Computed values

isolated system of one neutral sodium atom and one neutral calcium atom, lowest electronic state found, relative to the separate atoms; scalar-relativistic ωB97M-V (remark: not checked against measurements); energy relative to the separated atoms at R = 2.6 Å: 0.725 eV; energy relative to the separated atoms at R = 2.8 Å: 0.326 eV; energy relative to the separated atoms at R = 3 Å: 0.083 eV; energy relative to the separated atoms at R = 3.25 Å: -0.073 eV
an isolated pair of neutral Be and I atoms, lowest electronic state found, relative to the separate atoms; scalar-relativistic CCSD(T) (remark: not checked against measurements); energy relative to the separated atoms at R = 1.6 Å: 2.037 eV; energy relative to the separated atoms at R = 1.8 Å: -1.081 eV; energy relative to the separated atoms at R = 2 Å: -2.254 eV
Cu2O(100) with 5.6 bridging OH per nm² (a model of copper's native oxide), reaction O-H* + Zr(NMe2)4 → O-Zr(NMe2)3* + HNMe2 (Zr(NMe2)4 = tetrakis(dimethylamido)zirconium), 1.43 nm² cell; optB88-vdW//r2SCAN+rVV10 (remark: not checked against measurements); reaction energy from the separated reactants to the adsorbed products: -2.31 eV; reaction energy to the fully separated products, referenced to the separated reactants: -1.76 eV; energy required to desorb the gaseous product: 0.55 eV
Ni2Si [Pnma], (102) surface, outer planes as cut: Ni2/Ni2/Ni/Ni at depths of 0.0/0.3/0.8/1.2 Å, axes: 5.0 × 3.7 × 7.0 Å; optB88-vdW//rev-vdW-DF2 (remark: not checked against measurements); electron work function: 5.1 eV [measured: Ni2Si (Pnma): work function = 4.94 eV]
isolated slab with 5 metal-atom layers built from bulk non-polar Pbcn Hf0.5Zr0.5O2 in the (111) orientation, indexed on a 4.9 × 5.7 × 5.2 Å cell, Hf and Zr in alternate planes, with 2 H2O taken up on each face per 48 Å² cell; r2SCAN+rVV10 (remark: not checked against measurements; sensitive to the arrangement of H); interplanar spacing of cation planes 1 and 2, indexed from the surface with the higher vacuum energy level: 3.055 Å; interplanar spacing of cation planes 2 and 3, indexed from the surface with the higher vacuum energy level: 3.042 Å; interplanar spacing of cation planes 3 and 4, indexed from the surface with the higher vacuum energy level: 3.042 Å; interplanar spacing of cation planes 4 and 5, indexed from the surface with the higher vacuum energy level: 3.054 Å
InGaZnO4 in the amorphous phase, O atom (neighbours Ga at 1.89 Å (which has 4 O), In at 2.12 Å (6 O), Zn at 2.17 Å (4 O), In at 2.19 Å (5 O); 2.78 Å from the defect) at an O vacancy (charge 0; the missing O was bonded to 1 In, 1 Ga and 2 Zn; nearest metals In at 1.7 Å, Zn at 1.9 Å, Zn at 2.1 Å, Ga at 2.6 Å and In at 3.3 Å); r2SCAN ΔSCF (remark: not checked against measurements; a learned potential made the glass); ΔEB(O 1s) with respect to the pristine-film O average: 0.57 eV
gaseous As(OH)3, name: trihydroxyarsine; ωB97X-D3(BJ); distance from the As centre to the nearest ligand O atom: 1.770 Å; longest centre–ligand distance r_max(As–O): 1.793 Å; minimum O-As-O angle: 92 degrees; widest O–As–O angle: 101 degrees
gas-phase dissociative electron attachment e⁻ + TaCl4(acac) → TaCl3(acac) + Cl⁻, acac: acetylacetonato; ωB97M-V//ωB97X-D3(BJ) (remark: not checked against measurements); 0 K thermochemical limit for the reaction: 0.28 eV